| formula | space group | system | method | E_surf [J/m2] |
|---|---|---|---|---|
| ReRu₂Al₃Ge₂ (rhenium ruthenium aluminum germanide) | P4/mmm | (110) slab | DFT (r2SCAN) | 1.86 |
| Cd6InSb4I3 | Fm-3m | (111) surface | r²SCAN+rVV10 | 0.18 |